First-principles data

At the Boltzmann equation in r2SCAN level, Sc2PdB3C3Bi in No. 174 (remark: without scattering by electrons) shows a κL,max/κL,min (r2SCAN, 300 K) of 12.4, a lowest directional κL at room temperature (r2SCAN) of 2.39 W/(m·K) and an average lattice thermal conductivity at room temperature from the Boltzmann transport equation with r2SCAN of 20.48 W/(m·K).